Relaxed structures from a DFT study of interstitial O near the interface of HfO2/SiO2 on Si0.5Ge0.5(001) strained to Si

They can include metastable forms and reference structures, such as a clean host or a free molecule. Learned potentials proposed many of the starting structures, and made any amorphous part.

A periodic cell (Ge40H4Hf33O131Si82, charge -1, net moment 1 μB), relaxed in r2SCAN:
290
Lattice="10.8885 0 0 0 10.8885 0 1.0953 -0.3708 38.3968" pbc="T T T"
O 8.359 8.146 0.029
Si 9.506 9.298 0.127
Si 4.066 3.886 0.152
Si 2.042 7.087 0.228
Si 4.102 9.463 0.23
Si 1.635 1.759 0.27
Si 7.258 6.993 0.348
Si 7.527 1.842 0.425
Si 9.162 3.644 0.435
Si 0.277 8.143 1.397
Si 2.879 0.111 1.491
Si 8.533 0.079 1.55
Si 5.688 2.799 1.529
Ge 5.656 8.252 1.543
Si 3.065 5.507 1.578
Ge 0.119 2.826 1.677
Si 8.351 5.436 1.68
Si 4.296 1.432 2.882
Si 9.863 6.805 2.876
Ge 1.588 9.535 2.887
Ge 7.083 9.642 2.926
Ge 1.597 4.216 2.995
Ge 4.36 6.86 3.029
Ge 9.791 1.348 3.109
Ge 6.952 4.133 3.076
Si 8.533 8.221 4.191
Si 5.629 0.08 4.294
Si 2.974 2.772 4.311
Si 8.387 2.765 4.412
Si 0.198 5.508 4.412
Si 2.961 8.232 4.361
Ge 0.314 -0.012 4.45
Ge 5.675 5.54 4.531
Ge 7.244 6.955 5.693
Si 4.311 9.63 5.71
Ge 1.664 1.439 5.822
Ge 7.003 1.393 5.756
Ge 4.213 4.128 5.831
Si 9.731 4.118 5.806
Ge 1.594 6.854 5.781
Ge 9.729 9.537 5.783
Si 5.879 8.401 6.959
Si 2.988 0.013 7.197
Si 8.403 0.069 7.153
Ge 5.624 2.746 7.2
Si 11.034 2.713 7.188
Si 2.794 5.407 7.238
Si 8.393 5.483 7.194
Ge 11.087 8.175 7.224
O 5.184 7.206 7.804
Ge 4.269 1.387 8.647
Si 9.699 1.376 8.575
Ge 1.481 4.042 8.617
Ge 6.98 4.146 8.616
Ge 1.592 9.562 8.612
Ge 7.084 9.627 8.574
Ge 9.699 6.817 8.654
Si 4.069 6.557 8.799
Ge 5.671 0.019 10.04
Si 10.975 -0.046 9.959
Si 8.331 2.702 9.961
Si 2.914 2.769 10.022
Si 2.901 8.157 10.03
Si 8.325 8.192 10.02
Si 5.527 5.314 10.127
Ge 11.051 5.429 10.08
Ge 1.514 1.327 11.257
Ge 9.595 4.055 11.425
Ge 6.927 6.79 11.384
Ge 4.293 9.501 11.421
Si 9.647 9.522 11.449
Ge 7.027 1.387 11.51
Ge 1.552 6.837 11.473
Si 4.249 4.009 11.556
Si 2.908 0.055 12.665
Ge 11.016 2.618 12.716
Si 8.266 5.457 12.818
Si 11.005 8.176 12.83
Si 8.319 -0.071 12.92
Si 5.598 2.677 12.947
Si 2.941 5.478 12.852
Ge 5.646 8.152 12.927
Ge 1.513 4.048 14.041
Ge 1.588 9.587 14.059
Si 4.21 1.262 14.207
Si 9.65 6.8 14.181
Ge 9.714 1.269 14.273
Ge 6.94 4.111 14.326
Ge 4.174 6.855 14.391
Ge 7.005 9.513 14.49
Si 2.608 2.486 15.391
Si 10.862 5.204 15.363
Si 0.517 0.176 15.534
Si 8.676 2.97 15.503
Si 3.227 8.754 15.551
Si 5.013 10.388 15.552
Si 5.814 5.757 15.665
Si 8.225 7.816 15.777
O 1.524 1.394 15.96
O 9.788 4.092 15.988
O 7.011 6.776 16.111
H 0.727 5.861 16.456
O 3.082 3.283 16.734
O 8.133 2.207 16.845
H 5.256 -0.033 16.949
O 11.183 10.253 16.95
O 2.461 8.64 17.034
O 5.103 5.393 17.086
O 8.922 8.046 17.263
Si 1.269 9.347 17.895
Si 2.598 3.348 18.275
O 6.477 3.552 18.294
O 10.028 5.883 18.342
Si 7.857 2.71 18.352
O 1.074 3.949 18.39
Si 5.301 4.641 18.486
Si 9.782 7.475 18.522
O 11.214 8.224 18.581
O 9.239 3.438 18.842
O 2.685 1.865 18.893
O 3.816 4.182 18.984
Si 10.514 4.464 18.974
O 1.958 10.228 19.069
O 7.46 1.477 19.295
O 5.917 5.586 19.653
Si 2.079 0.744 19.867
O 8.995 7.725 19.956
O 0.584 1.283 20.236
O 6.686 10.056 20.316
O 10.752 4.71 20.548
Si 7.55 0.532 20.584
O 9.147 0.248 20.77
Si 6.401 5.182 21.147
O 2.949 0.582 21.216
Si 10.402 1.029 21.392
O 7.849 4.526 21.4
Si 9.213 7.982 21.546
Hf 6.02 8.789 21.647
O 5.31 4.142 21.786
O 6.406 6.652 21.857
O 10.392 8.937 21.901
O 7.099 1.202 21.975
O 3.279 5.749 22.002
O 10.043 2.411 22.239
Hf 9.738 4.459 22.154
O 4.165 8.225 22.207
O 9.341 6.573 22.405
O 7.882 8.566 22.387
O 2.869 3.139 22.509
Si 3.912 4.356 22.534
O 1.569 7.683 22.484
O 11.048 0.269 22.673
Si 3.035 7.178 22.702
O 5.419 10.267 22.906
Hf 3.171 1.03 23.129
Hf 0.71 9.226 23.449
O 11.31 4.809 23.474
O 2.6 9.947 23.616
Hf 7.607 6.636 23.668
Hf 6.606 0.844 23.865
O 4.935 1.958 23.905
O 1.603 1.805 24.065
O 3.863 4.592 24.192
O 6.49 5.007 24.151
Hf 10.452 1.533 24.294
O 8.428 1.98 24.337
O 8.879 4.865 24.283
O 3.37 7.204 24.376
O 5.902 7.617 24.37
Hf 1.863 3.82 24.503
Hf 4.458 9.194 24.456
O 11.484 7.826 24.988
Hf 10.453 6.029 25.062
O 8.758 7.458 25.115
O 10.656 10.594 25.067
O 6.235 10.146 25.226
Hf 7.52 3.604 25.341
Hf 5.062 5.925 25.315
O 3.734 0.337 25.374
O 11.018 3.073 25.589
O 1.403 5.479 25.793
O 6.601 1.673 25.875
Hf 4.558 2.202 26.033
O 2.73 3.011 26.235
O 5.609 4.015 26.268
Hf 2.177 7.318 26.339
O 3.737 8.77 26.359
O 6.725 6.276 26.648
O 3.782 6.027 26.837
O 9.817 6 26.937
O 8.618 9.778 26.851
Hf 6.824 -0.239 27.089
Hf 8.321 7.597 27.109
Hf 10.539 10.417 27.12
O 1.475 0.775 27.177
O 8.022 3.762 27.23
O 1.303 9.121 27.194
Hf 3.044 10.478 27.225
O 9.947 1.453 27.359
Hf 0.964 2.716 27.487
O 4.723 0.892 27.673
O 6.523 8.81 27.882
Hf 6.536 4.921 28.218
O 9.999 7.958 28.34
O 1.967 6.906 28.397
O 7.293 1.14 28.518
O 10.415 3.918 28.526
O 2.264 3.8 28.647
Hf 8.902 2.499 28.7
O 4.925 3.69 28.798
Hf 3.409 5.477 28.822
O 8.05 6.181 28.873
Hf 9.982 5.861 29.073
O 5.254 6.397 29.173
O 2.793 9.726 29.19
O 10.644 10.34 29.205
Hf 0.861 8.519 29.302
Hf 5.624 1.89 29.522
O 0.956 1.873 29.672
O 7.328 3.48 29.725
Hf 5.8 8.332 29.714
O 5.44 10.489 29.978
O 3.757 1.511 30.214
O 11.093 6.945 30.435
Hf 2.389 2.977 30.524
O 9.308 1.889 30.595
O 2.933 5.122 30.707
O 7.417 8.216 30.693
Hf 3.635 10.368 30.839
Hf 10.93 0.498 30.911
O 9.569 4.675 31.055
O 4.431 8.475 31.204
O 0.951 9.368 31.212
O 5.88 2.516 31.556
Hf 7.958 3.253 31.717
O 1.979 0.865 31.924
O 1.086 3.692 31.972
Si 10.607 4.508 32.273
Si 7.746 8.414 32.262
O 3.533 3.388 32.392
O 7.11 4.94 32.398
O 9.206 7.852 32.526
Hf 11.199 7.874 32.467
O 9.911 0.106 32.602
O 2.427 7.218 32.578
O 7.496 9.961 32.637
Si 4.865 2.611 32.836
Hf 2.543 5.19 32.786
O 7.832 1.714 32.944
O 11.267 5.818 32.94
O 3.248 9.846 33.013
O 6.533 7.6 33.075
Si 8.438 0.258 33.247
O 4.297 1.125 33.2
Si 2.784 0.484 33.311
O 4.761 5.952 33.264
Hf 4.09 7.959 33.276
O 9.789 3.588 33.369
Si 6.411 5.947 33.417
O 5.475 3.333 34.163
O 11.238 8.731 34.249
O 1.962 0.786 34.63
O 2.474 5.214 34.743
O 7.226 5.854 34.827
O 8.291 0.083 34.869
Si 10.016 3.445 35.036
O 3.45 7.634 35.127
O 11.54 2.886 35.373
O 8.81 2.531 35.562
O 3.517 2.562 35.63
O 9.686 4.933 35.557
O 9.3 7.484 35.554
Si 5.145 2.819 35.698
Si 10.798 8.155 35.688
O 6.222 1.583 35.828
Si 1.992 1.966 35.757
Si 8.535 6.073 35.784
Si 2.482 6.468 35.765
Si 7.835 1.262 35.879
O 11.862 6.99 36.047
O 5.484 3.827 36.933
O 10.866 9.243 36.919
O 1.914 1.272 37.215
O 2.93 5.908 37.219
O 7.941 5.984 37.289
O 8.177 0.811 37.377
H 5.815 9.655 37.395
H 10.727 3.7 37.497
O 4.11 7.953 38.169
O 3.984 2.39 38.369

A periodic cell (Ge40H4Hf33O131Si82), relaxed in r2SCAN:
290
Lattice="10.8885 0 0 0 10.8885 0 1.0953 -0.3708 38.3968" pbc="T T T"
O 8.276 8.146 0.033
Si 4.012 3.892 0.145
Si 9.431 9.289 0.123
Si 1.943 7.076 0.232
Si 4.005 9.463 0.213
Si 1.573 1.767 0.256
Si 7.172 6.99 0.322
Si 7.464 1.823 0.418
Si 9.097 3.632 0.422
Si 0.169 8.128 1.42
Si 2.807 0.123 1.476
Si 5.625 2.781 1.519
Ge 5.572 8.252 1.517
Si 8.455 0.061 1.564
Si 8.262 5.427 1.646
Si 3.003 5.515 1.566
Ge 0.05 2.814 1.669
Si 4.228 1.424 2.881
Si 9.703 6.81 2.894
Ge 1.509 9.545 2.858
Ge 6.987 9.624 2.934
Ge 1.529 4.221 2.966
Ge 4.294 6.864 3.019
Ge 9.729 1.336 3.105
Ge 6.91 4.104 3.057
Si 5.562 0.083 4.307
Si 2.903 2.779 4.299
Si 10.983 5.505 4.35
Si 8.35 8.182 4.287
Si 2.889 8.256 4.325
Ge 0.238 -0.03 4.447
Si 8.337 2.75 4.422
Ge 5.615 5.506 4.482
Ge 1.458 6.893 5.663
Si 4.24 9.625 5.713
Ge 1.596 1.443 5.791
Ge 6.944 1.389 5.769
Ge 4.169 4.133 5.802
Si 9.701 4.118 5.791
Ge 7.038 6.886 5.829
Ge 9.635 9.53 5.775
Si 2.767 5.557 7.071
Si 5.583 8.291 7.107
Si 8.329 0.042 7.178
Si 2.938 0.059 7.177
Ge 5.602 2.78 7.211
Si 11.057 2.756 7.193
Si 8.382 5.462 7.214
Ge 11.033 8.194 7.197
Si 4.04 7.028 8.345
Si 9.727 1.343 8.567
Ge 4.275 1.383 8.637
Ge 7.107 4.024 8.639
Ge 1.58 4.131 8.572
Ge 7.015 9.532 8.586
Ge 1.525 9.614 8.574
Ge 9.708 6.806 8.651
O 4.818 5.952 9.267
Si 2.885 8.256 9.948
Ge 5.692 0.025 10.039
Si 11.008 -0.009 9.983
Si 8.422 2.631 10.01
Si 2.983 2.816 10.01
Si 8.363 8.18 10.042
Ge 11.096 5.433 10.06
Si 5.845 5.188 10.247
Ge 1.588 1.361 11.248
Ge 9.673 4.048 11.435
Ge 1.638 6.833 11.411
Ge 4.325 9.498 11.398
Ge 7.073 1.346 11.526
Ge 7.073 6.772 11.481
Si 9.711 9.51 11.455
Si 4.367 3.978 11.582
Si 2.971 0.066 12.662
Ge 11.091 2.617 12.727
Si 3.028 5.48 12.818
Si 11.103 8.155 12.812
Si 8.37 -0.092 12.936
Si 8.395 5.437 12.897
Ge 5.685 8.141 12.913
Si 5.685 2.642 12.989
Ge 1.604 4.05 14.027
Ge 1.656 9.587 14.048
Si 4.284 1.237 14.232
Si 9.781 6.795 14.227
Ge 9.776 1.26 14.266
Ge 7.022 4.086 14.362
Ge 4.235 6.842 14.387
Ge 7.054 9.482 14.492
Si 2.674 2.479 15.393
Si 10.979 5.186 15.402
Si 0.574 0.165 15.526
Si 8.764 2.951 15.531
Si 3.284 8.74 15.552
Si 5.083 10.362 15.577
Si 5.875 5.742 15.667
Si 8.294 7.803 15.783
O 1.581 1.385 15.937
O 9.89 4.069 15.989
O 7.093 6.744 16.09
H 0.858 5.803 16.504
O 3.114 3.286 16.736
O 8.229 2.179 16.866
O 11.234 10.243 16.935
H 5.328 -0.06 16.973
O 2.506 8.633 17.023
O 5.138 5.413 17.08
O 8.964 8.053 17.27
Si 1.315 9.339 17.893
O 6.533 3.566 18.223
Si 2.638 3.345 18.283
O 10.073 5.883 18.328
Si 7.903 2.713 18.358
O 1.117 3.951 18.408
Si 5.349 4.638 18.472
Si 9.825 7.473 18.529
O 11.259 8.219 18.575
O 2.719 1.859 18.889
O 9.277 3.446 18.855
O 3.869 4.171 18.975
Si 10.555 4.471 18.987
O 2.002 10.226 19.058
O 7.462 1.507 19.313
O 5.967 5.57 19.642
Si 2.107 0.741 19.866
O 9.031 7.72 19.953
O 0.608 1.274 20.224
O 6.699 10.067 20.314
Si 7.565 0.54 20.59
O 10.781 4.734 20.556
O 9.164 0.259 20.756
O 2.973 0.579 21.215
Si 6.419 5.184 21.15
Si 10.423 1.033 21.382
O 7.866 4.528 21.409
Si 9.23 7.986 21.546
Hf 6.03 8.799 21.648
O 5.319 4.148 21.78
O 6.416 6.659 21.847
O 10.404 8.949 21.896
O 7.118 1.201 21.985
O 3.289 5.754 21.992
O 10.062 2.416 22.226
Hf 9.754 4.465 22.156
O 4.176 8.23 22.202
O 9.357 6.579 22.406
O 7.894 8.57 22.379
O 2.88 3.141 22.502
Si 3.92 4.362 22.527
O 1.579 7.69 22.477
O 11.067 0.276 22.665
Si 3.045 7.183 22.694
O 5.421 10.278 22.907
Hf 3.179 1.034 23.128
Hf 0.72 9.23 23.445
O 11.323 4.816 23.474
O 2.61 9.951 23.617
Hf 7.617 6.641 23.662
Hf 6.608 0.849 23.87
O 4.936 1.963 23.913
O 1.614 1.812 24.063
O 6.5 5.014 24.145
O 3.868 4.6 24.183
Hf 10.461 1.538 24.285
O 8.436 1.986 24.334
O 8.89 4.868 24.278
O 3.378 7.208 24.37
O 5.911 7.623 24.362
Hf 1.872 3.827 24.503
Hf 4.465 9.194 24.453
O 11.491 7.828 24.983
Hf 10.459 6.034 25.062
O 8.762 7.459 25.114
O 10.657 10.599 25.058
O 6.243 10.15 25.223
Hf 7.532 3.611 25.336
Hf 5.069 5.929 25.308
O 3.74 0.343 25.377
O 11.024 3.076 25.583
O 1.408 5.481 25.796
O 6.61 1.674 25.877
Hf 4.571 2.206 26.048
O 2.743 3.01 26.227
O 5.617 4.017 26.254
Hf 2.183 7.32 26.335
O 3.741 8.777 26.354
O 6.726 6.278 26.645
O 3.788 6.029 26.832
O 8.624 9.774 26.848
O 9.816 5.998 26.935
Hf 6.84 -0.241 27.088
Hf 8.323 7.592 27.108
Hf 10.543 10.421 27.113
O 1.475 0.778 27.169
O 8.023 3.764 27.229
O 1.304 9.123 27.189
Hf 3.041 10.479 27.224
O 9.944 1.455 27.354
Hf 0.961 2.717 27.482
O 4.714 0.892 27.674
O 6.515 8.817 27.879
Hf 6.534 4.92 28.213
O 9.998 7.952 28.341
O 1.97 6.908 28.394
O 7.289 1.137 28.519
O 10.413 3.917 28.525
O 2.262 3.795 28.641
Hf 8.899 2.499 28.698
O 4.926 3.672 28.77
Hf 3.403 5.474 28.814
O 8.047 6.178 28.869
Hf 9.978 5.858 29.073
O 5.248 6.391 29.17
O 2.791 9.728 29.186
O 10.641 10.339 29.196
Hf 0.857 8.517 29.299
Hf 5.619 1.886 29.526
O 0.944 1.871 29.664
O 7.319 3.475 29.722
Hf 5.783 8.331 29.708
O 5.43 10.491 29.979
O 3.748 1.515 30.214
O 11.09 6.943 30.435
Hf 2.374 2.975 30.521
O 9.299 1.89 30.594
O 2.926 5.118 30.7
O 7.401 8.212 30.683
Hf 3.626 10.371 30.837
Hf 10.918 0.496 30.905
O 9.554 4.678 31.05
O 4.417 8.476 31.203
O 0.938 9.369 31.207
O 5.865 2.516 31.556
Hf 7.946 3.253 31.712
O 1.964 0.867 31.917
O 1.069 3.698 31.967
Si 10.591 4.514 32.27
Si 7.726 8.411 32.252
O 3.513 3.386 32.391
O 7.084 4.939 32.379
O 9.185 7.848 32.52
Hf 11.178 7.877 32.461
O 9.894 0.1 32.594
O 2.406 7.222 32.576
O 7.476 9.959 32.625
Si 4.846 2.611 32.831
Hf 2.527 5.194 32.776
O 7.818 1.713 32.94
O 11.247 5.822 32.94
O 3.228 9.848 33.013
O 6.51 7.599 33.064
Si 8.42 0.253 33.236
O 4.279 1.125 33.202
Si 2.765 0.485 33.306
O 4.734 5.951 33.251
Hf 4.069 7.961 33.272
O 9.765 3.594 33.364
Si 6.384 5.945 33.396
O 5.452 3.334 34.162
O 11.206 8.736 34.248
O 1.935 0.789 34.62
O 2.449 5.21 34.737
O 7.195 5.846 34.807
O 8.266 0.076 34.859
Si 9.986 3.446 35.028
O 3.429 7.626 35.13
O 11.512 2.893 35.367
O 8.788 2.523 35.561
O 3.491 2.558 35.634
O 9.65 4.928 35.563
O 9.266 7.48 35.55
Si 1.962 1.97 35.742
Si 5.118 2.817 35.69
Si 10.762 8.153 35.679
O 6.197 1.584 35.828
Si 8.496 6.069 35.766
Si 2.45 6.465 35.754
Si 7.809 1.255 35.865
O 11.831 6.995 36.041
O 5.446 3.82 36.935
O 10.813 9.232 36.925
O 1.867 1.276 37.203
O 2.872 5.899 37.221
O 7.877 5.985 37.264
O 8.143 0.793 37.367
H 5.706 9.636 37.364
H 10.675 3.667 37.486
O 3.975 7.975 38.196
O 3.915 2.413 38.387

A periodic cell (Ge40H4Hf33O131Si82), relaxed in r2SCAN:
290
Lattice="10.8885 0 0 0 10.8885 0 1.0953 -0.3708 38.3968" pbc="T T T"
O 8.343 8.149 0.043
Si 4.052 3.886 0.146
Si 9.493 9.298 0.119
Si 2.026 7.082 0.215
Si 4.084 9.463 0.217
Si 1.619 1.756 0.264
Si 7.244 6.991 0.339
Si 7.512 1.841 0.412
Si 9.146 3.646 0.426
Si 0.264 8.139 1.388
Si 2.865 0.109 1.485
Si 8.513 0.079 1.545
Si 5.678 2.801 1.52
Ge 5.636 8.248 1.529
Si 3.048 5.51 1.572
Ge 0.1 2.823 1.67
Si 8.337 5.436 1.676
Si 4.285 1.432 2.874
Si 9.848 6.808 2.869
Ge 1.574 9.53 2.88
Ge 7.059 9.638 2.912
Ge 1.578 4.215 2.983
Ge 4.345 6.859 3.023
Ge 9.774 1.347 3.102
Ge 6.941 4.132 3.07
Si 8.511 8.221 4.184
Si 5.624 0.091 4.289
Si 2.954 2.773 4.307
Ge 0.296 -0.017 4.438
Si 8.375 2.768 4.409
Si 0.191 5.513 4.407
Si 2.952 8.232 4.359
Ge 5.66 5.538 4.523
Ge 7.228 6.949 5.685
Si 4.309 9.635 5.7
Ge 1.644 1.43 5.809
Ge 6.998 1.393 5.754
Ge 4.202 4.125 5.825
Si 9.726 4.12 5.798
Ge 1.588 6.854 5.779
Ge 9.714 9.534 5.773
Si 5.877 8.406 6.95
Si 2.97 0.016 7.193
Si 8.397 0.07 7.152
Ge 5.615 2.743 7.192
Si 11.037 2.712 7.181
Si 2.785 5.404 7.237
Si 8.382 5.484 7.189
Ge 11.072 8.169 7.214
O 5.138 7.244 7.798
Ge 4.264 1.384 8.64
Si 9.702 1.37 8.572
Ge 1.476 4.038 8.617
Ge 6.97 4.14 8.607
Ge 1.576 9.549 8.606
Ge 7.084 9.621 8.57
Ge 9.693 6.81 8.65
Si 4.06 6.557 8.798
Ge 5.664 0.012 10.033
Si 10.988 -0.039 9.967
Si 8.32 2.7 9.963
Si 2.914 2.768 10.022
Si 2.88 8.144 10.044
Si 8.325 8.187 10.021
Si 5.532 5.321 10.124
Ge 11.04 5.421 10.08
Ge 1.522 1.331 11.264
Ge 9.59 4.047 11.428
Ge 6.929 6.787 11.389
Ge 4.291 9.493 11.416
Si 9.658 9.513 11.449
Ge 7.017 1.377 11.504
Ge 1.538 6.82 11.48
Si 4.253 4.011 11.55
Si 2.913 0.054 12.666
Ge 11.019 2.617 12.72
Si 8.267 5.452 12.827
Si 11.012 8.167 12.839
Si 8.317 -0.069 12.918
Si 5.606 2.677 12.944
Si 2.941 5.474 12.857
Ge 5.646 8.148 12.926
Ge 1.517 4.042 14.047
Ge 1.597 9.58 14.057
Si 4.221 1.26 14.206
Si 9.656 6.792 14.189
Ge 9.72 1.262 14.272
Ge 6.943 4.102 14.335
Ge 4.181 6.849 14.39
Ge 7.008 9.502 14.488
Si 2.614 2.48 15.396
Si 10.869 5.198 15.373
Si 0.522 0.165 15.533
Si 8.68 2.956 15.512
Si 3.238 8.75 15.553
Si 5.029 10.388 15.557
Si 5.815 5.749 15.671
Si 8.229 7.81 15.785
O 1.537 1.377 15.95
O 9.791 4.084 15.98
O 7.017 6.767 16.103
H 0.737 5.854 16.461
O 3.079 3.282 16.733
O 8.143 2.189 16.848
O 11.185 10.24 16.941
H 5.273 -0.029 16.951
O 2.469 8.642 17.028
O 5.092 5.398 17.085
O 8.925 8.045 17.263
Si 1.273 9.34 17.896
Si 2.596 3.345 18.279
O 6.478 3.555 18.257
O 10.027 5.878 18.331
Si 7.854 2.708 18.353
O 1.072 3.946 18.384
Si 5.301 4.637 18.484
Si 9.785 7.469 18.525
O 11.22 8.212 18.571
O 9.236 3.436 18.835
O 2.683 1.859 18.886
O 3.817 4.177 18.981
Si 10.512 4.462 18.975
O 1.959 10.226 19.062
O 7.44 1.487 19.301
O 5.926 5.577 19.646
Si 2.076 0.742 19.866
O 8.997 7.722 19.952
O 0.582 1.28 20.231
O 6.68 10.059 20.315
O 10.751 4.712 20.545
Si 7.543 0.534 20.587
O 9.142 0.254 20.758
Si 6.402 5.183 21.146
O 2.949 0.578 21.211
Si 10.398 1.03 21.387
O 7.85 4.527 21.396
Si 9.214 7.984 21.544
Hf 6.017 8.793 21.651
O 5.308 4.143 21.78
O 6.406 6.656 21.848
O 10.394 8.941 21.889
O 7.097 1.2 21.981
O 3.278 5.751 21.993
O 10.041 2.413 22.233
Hf 9.737 4.46 22.154
O 4.163 8.227 22.204
O 9.341 6.575 22.401
O 7.882 8.569 22.384
O 2.87 3.138 22.504
Si 3.91 4.359 22.528
O 1.567 7.684 22.479
O 11.041 0.27 22.668
Si 3.033 7.178 22.696
O 5.406 10.276 22.908
Hf 3.169 1.029 23.124
Hf 0.707 9.225 23.444
O 11.311 4.81 23.47
O 2.596 9.948 23.616
Hf 7.607 6.638 23.664
Hf 6.597 0.846 23.869
O 4.925 1.96 23.914
O 1.603 1.805 24.058
O 6.491 5.009 24.144
O 3.859 4.598 24.183
Hf 10.45 1.532 24.29
O 8.425 1.98 24.336
O 8.88 4.864 24.277
O 3.368 7.205 24.371
O 5.901 7.619 24.363
Hf 1.862 3.821 24.498
Hf 4.454 9.191 24.454
O 11.483 7.824 24.984
Hf 10.452 6.028 25.06
O 8.757 7.455 25.113
O 10.652 10.593 25.062
O 6.237 10.145 25.222
Hf 7.523 3.606 25.337
Hf 5.062 5.924 25.308
O 3.734 0.335 25.377
O 11.019 3.072 25.584
O 1.403 5.477 25.791
O 6.601 1.669 25.877
Hf 4.564 2.2 26.048
O 2.736 3.005 26.223
O 5.609 4.011 26.255
Hf 2.176 7.315 26.333
O 3.736 8.77 26.355
O 6.724 6.271 26.643
O 3.782 6.024 26.831
O 8.62 9.771 26.849
O 9.813 5.994 26.934
Hf 6.834 -0.245 27.086
Hf 8.321 7.588 27.108
Hf 10.54 10.416 27.116
O 1.474 0.773 27.171
O 8.02 3.757 27.227
O 1.302 9.118 27.19
Hf 3.039 10.473 27.225
O 9.945 1.451 27.355
Hf 0.962 2.713 27.482
O 4.712 0.885 27.674
O 6.516 8.81 27.878
Hf 6.534 4.916 28.214
O 9.997 7.949 28.339
O 1.966 6.902 28.393
O 7.29 1.133 28.517
O 10.414 3.913 28.524
O 2.266 3.792 28.64
Hf 8.9 2.495 28.699
O 4.93 3.665 28.774
Hf 3.402 5.473 28.814
O 8.047 6.175 28.87
Hf 9.979 5.855 29.072
O 5.25 6.386 29.169
O 2.793 9.721 29.186
O 10.642 10.335 29.2
Hf 0.858 8.514 29.299
Hf 5.624 1.882 29.528
O 0.953 1.867 29.667
O 7.325 3.473 29.724
Hf 5.795 8.325 29.711
O 5.436 10.482 29.977
O 3.756 1.506 30.218
O 11.092 6.94 30.434
Hf 2.385 2.97 30.52
O 9.305 1.884 30.593
O 2.934 5.114 30.701
O 7.412 8.208 30.689
Hf 3.631 10.362 30.837
Hf 10.927 0.493 30.908
O 9.564 4.671 31.052
O 4.427 8.468 31.201
O 0.949 9.364 31.207
O 5.876 2.512 31.557
Hf 7.956 3.249 31.715
O 1.974 0.861 31.923
O 1.082 3.691 31.967
Si 10.603 4.507 32.269
Si 7.74 8.409 32.258
O 3.526 3.383 32.391
O 7.106 4.934 32.397
O 9.201 7.849 32.525
Hf 11.194 7.87 32.46
O 9.907 0.099 32.599
O 2.422 7.214 32.574
O 7.489 9.956 32.631
Si 4.859 2.607 32.834
Hf 2.539 5.188 32.777
O 7.829 1.71 32.944
O 11.261 5.815 32.938
O 3.245 9.843 33.011
O 6.528 7.596 33.073
Si 8.433 0.252 33.241
O 4.292 1.123 33.207
Si 2.779 0.48 33.309
O 4.755 5.947 33.262
Hf 4.087 7.955 33.27
O 9.786 3.585 33.366
Si 6.405 5.943 33.413
O 5.468 3.332 34.163
O 11.236 8.725 34.248
O 1.957 0.781 34.629
O 2.463 5.208 34.738
O 7.218 5.851 34.826
O 8.285 0.076 34.864
Si 10.01 3.441 35.029
O 3.445 7.628 35.126
O 11.532 2.882 35.376
O 8.806 2.527 35.563
O 3.51 2.557 35.64
O 9.68 4.927 35.558
O 9.296 7.48 35.559
Si 5.137 2.815 35.692
Si 10.794 8.15 35.682
O 6.216 1.583 35.83
Si 1.984 1.962 35.752
Si 8.529 6.068 35.776
Si 2.476 6.463 35.755
Si 7.829 1.258 35.868
O 11.859 6.99 36.056
O 5.472 3.822 36.934
O 10.854 9.24 36.917
O 1.902 1.268 37.214
O 2.924 5.899 37.213
O 7.935 5.979 37.285
O 8.168 0.805 37.371
H 5.797 9.658 37.384
H 10.718 3.708 37.495
O 4.088 7.956 38.167
O 3.968 2.391 38.389
